DFT results

A (110) slab of InSb (t_film = 13.8 Å) was studied in r2SCAN, where its average nearest-neighbor distance equals 2.827 Å, its extent of the slab's atomic coordinates along the surface normal equals 12.18 Å and its closest atom–atom distance equals 2.812 Å.
Within PBEsol, AsMgO6V (Cm) is found to have a formation enthalpy of -2.05 eV atom⁻¹.
When bulk Bi2Te3 (R-3m) is measured, the smallest direct gap is 0.18 eV. A two-dimensional structure of Bi2Te3 (R-3m) (thickness of 3 layers) was studied in HSE06, where its computed direct band gap equals 0.757 eV.
Measurements on bulk MgO (Fm-3m) find a band gap of 8.0 eV (probably optical gap). Within HSE06@PBE, a (10-10) slab of wurtzite MgO (t_film = 8.6 Å) is found to have a computed direct band gap of 4.615 eV.
A (101) slab of LaP2Ru2 (I4/mmm) (t_film = 7.5 Å) was studied in PBE, where its work function equals 4.76 eV.
A selenium-for-antimony substitution (Se(Sb)) in As2In3Sb (I-4m2) (substitution level 1/5) was studied in PBEsol (remark: doubtful), where its substitution energy E_sub equals -0.75 eV.
S4SnTa (P2/m) was studied in r²SCAN+D3(BJ), where its mean atomic volume equals 21.9 Å³ per atom.
Bi2O2Se (I4/mmm) was studied in PBE, where its computed width of the largest electronic gap close to EF equals 0.409 eV and its computed energy of the lowest unoccupied state relative to the highest occupied state equals 0.409 eV.
A cadmium-for-lithium substitution (Cd(Li)) in ordered Na0.5Li0.5NO3 (R-3) (substitution level 1/4) was studied in SevenNet-l3i5 (machine-learned potential), where its substitution energy E_sub equals 1.91 eV.
Within MACE-MPA-0+D3(BJ) (machine-learned potential), ordered GaS0.5Se0.5 (P-6m2) is found to have a formation enthalpy of -0.66 eV atom⁻¹.
ordered ScAl1.5Ga0.5 (R-3m) was studied in LDA, where its mean density of states in a window of roughly ±0.4 eV centred on EF equals 0.536 states/eV per atom.
Within PBE, a (001) slab of N4PSc5 (I4/m) (t_film = 9.5 Å) is found to have a work function of 4.05 eV.
An oxygen-for-nitrogen substitution (O(N)) in AlBNP (R3m) (substitution level 1/7) was studied in PBEsol, where its unit cell dimension a equals 3.151 Å, its unit-cell edge length c equals 15.94 Å, its average distance from the dopant site to its nearest neighbor equals 1.745 Å and its relative change in mean atomic volume equals -0.148 %.
Within PBE, As2Ni2Sr (I4/mmm) (at a (001) biaxial strain of +3%, indices referred to the ordered structure's axes) is found to have a mean density of states in a window of roughly ±0.4 eV centred on EF of 0.599 states/eV per atom.
A two-dimensional structure of 1T-Se2Ti (thickness of 4 layers) was studied in PBEsol, where its work function equals 5.45 eV.
A (11-20) slab of BGaP2 (P3m1) (t_film = 5.2 Å) was studied in LDA (remark: doubtful: it includes the strain energy of another functional's geometry), where its surface energy equals 0.96 J m⁻².
The (110) surface of HfSiO4 (I41/amd) (11.6 Å film) was studied in r²SCAN+D3(BJ)-ATM, where its surface energy equals 1.65 J m⁻².
A (100) slab of AgAuCu2Sn2 (I4mm) (t_film = 4.1 Å) was studied in PBE+D3(BJ), where its work function equals 4.27 eV.
Within LDA, Al3Pt2 (P-3m1) is found to have a mean density of states in a window of roughly ±0.4 eV centred on EF of 0.189 states/eV per atom.
Within PBEsol, a (100) slab of Ga2InN3 (Cmc21) (t_film = 9.9 Å) is found to have a surface energy of 1.75 J m⁻².
A neutral Y vacancy in YRu3B2 (P6/mmm) (36-atom cell) was studied in PBEsol, where its mean density of states in a window of roughly ±0.4 eV centred on EF equals 0.763 states/eV per atom.
Within rVV10, a slab model of the (001) surface of Si2V (about 10 Å thick, with hafnium in place of the outermost vanadium) is found to have a computed band gap of 0.00 eV.
Within LAK, AgAl6Au (P4/mmm) is found to have a mean density of states in a window of roughly ±0.4 eV centred on EF of 0.373 states/eV per atom.
ordered In0.5Ga0.5N (Cm) was studied in PBE, where its bulk modulus K equals 142 GPa.